First-principles data

| Compound | Symmetry | Case | Functional | Remark | Enthalpy of formation [eV per atom] |
|---|---|---|---|---|---|
| Hg₄Sn₂SiGeAs₈ | Amm2, orthorhombic | - | PET-MAD-S 1.6 (machine-learned potential) | - | -0.01 |
| LaAgPb | P63mc | - | r2SCAN+SOC | doubtful: it includes the strain energy of another functional's geometry | -0.64 |
| Ti4VAl | Amm2 | - | DFT (PBEsol) | - | -0.11 |
| CuMn₂S₄ | Fd-3m, cubic | - | DFT (PBEsol) | - | -0.64 |
| Sc₃RhNi₂Sn₃ | P-62m, hexagonal | - | r2SCAN+rVV10 | - | -0.77 |
| SnPbHgO2Cl2 | Cm | - | DFT (LDA) | doubtful: it includes the strain energy of another functional's geometry | -1.17 |
| Co₂NiTe₆ | P-31m, trigonal | - | DFT (LDA) | - | -0.28 |
| Ta₅Mn₄Rh | P4/mmm, tetragonal | - | r2SCAN+rVV10 | doubtful: it includes the strain energy of another functional's geometry | -0.20 |
| Ti₂Ta₃NbMo₁₀ | Pmmm, orthorhombic | - | DFT (r2SCAN) | - | -0.13 |
| Sc₃Rh₂Ag | P4/mmm, tetragonal | - | DFT (PBEsol) | - | -0.77 |
| Pt₁₀ZnHgAl₄ | Immm, orthorhombic | - | DFT (r2SCAN) | - | -0.72 |
| Al₂ZrO₅ | Cmcm, orthorhombic | - | DFT (r2SCAN) | - | -3.37 |
| CaRu₄Sn₆ | I-42m, tetragonal | - | hybrid DFT (HSE06) | doubtful: it includes the strain energy of another functional's geometry | -0.34 |
| ZrNiZn₃ | P2₁/m, monoclinic | - | r2SCAN+rVV10 | - | -0.27 |
| Sb₄S₂SeTe₃ | Cm, monoclinic | 2D sheet, 1L | vdW-DF-C09 | doubtful: it includes the strain energy of another functional's geometry | -0.12 |
| Sc6Bi3TeS2 | C2/m | - | DFT (PBEsol) | - | -1.18 |